Relaxed structures from a DFT study of a free-standing 0.57 nm thick (001) film of TaP (I41md); 4 atomic layers, unlike faces with the top one Ta-terminated, with 9 Cl atoms/nm² adsorbed in an ordered layer on the top face

They can include metastable forms, forms that only their symmetry keeps from distorting, and reference structures, such as a clean host or a free molecule. Many lattices were held, and may come from another functional.

A film (1 Cl, 2 P and 2 Ta atoms), relaxed in PBEsol:
5
Lattice="3.3248 0 0 0 3.3248 0 0 0 18.8" pbc="T T F"
P 0.022 1.674 7.53
Ta 1.685 0.011 8.442
P 1.685 1.673 10.346
Ta 0.021 0.01 11.235
Cl 3.323 3.311 13.496

A film (1 Cl, 2 P and 2 Ta atoms), relaxed in PBEsol:
5
Lattice="3.3248 0 0 0 3.3248 0 0 0 18.8" pbc="T T F"
P 0.072 1.558 7.516
Ta 1.735 3.22 8.466
P 1.735 1.558 10.344
Ta 0.072 3.22 11.29
Cl 0.072 1.558 13.147

A film (1 Cl, 2 P and 2 Ta atoms), relaxed in r2SCAN:
5
Lattice="3.3248 0 0 0 3.3248 0 0 0 18.8" pbc="T T F"
P 0.072 1.558 7.466
Ta 1.735 3.22 8.451
P 1.735 1.558 10.341
Ta 0.072 3.22 11.311
Cl 0.072 1.558 13.194

A film (1 Cl, 2 P and 2 Ta atoms), relaxed in PBEsol:
5
Lattice="3.3248 0 0 0 3.3248 0 0 0 18.8" pbc="T T F"
P 0.017 1.78 7.414
Ta 1.679 0.117 8.354
P 1.679 1.78 10.247
Ta 0.017 0.117 11.224
Cl 1.679 0.117 13.059

A film (1 Cl, 2 P and 2 Ta atoms), relaxed in r2SCAN:
5
Lattice="3.3248 0 0 0 3.3248 0 0 0 18.8" pbc="T T F"
P 0.017 1.78 7.366
Ta 1.679 0.117 8.34
P 1.679 1.78 10.251
Ta 0.017 0.117 11.24
Cl 1.679 0.117 13.101

A film (1 Cl, 2 P and 2 Ta atoms, net moment 0.6 μB), relaxed in r2SCAN:
5
Lattice="3.3248 0 0 0 3.3248 0 0 0 18.8" pbc="T T F"
P 0.017 1.78 7.369
Ta 1.679 0.117 8.336
P 1.679 1.78 10.254
Ta 0.017 0.117 11.235
Cl 1.679 0.117 13.104
